Calculations on Ni3Ag in Pm-3m with WC yield a DOS near E_F (about ±0.2 eV) of 1.411 states/eV per atom, an average band velocity magnitude at E_F of 2.416 10⁵ m/s, a spin polarization around the Fermi energy of -69.03 % and a maximum atom-resolved spin moment of 0.532 Bohr magnetons.